Simulation summary

Sc4SiO8 [C2/m]
functional: SevenNet-l3i5 (machine-learned potential)
bulk elastic modulus: 130 GPa

Si5CGe4 [I-4m2]
functional: GFN1-xTB (tight binding)
bulk elastic modulus: 95 GPa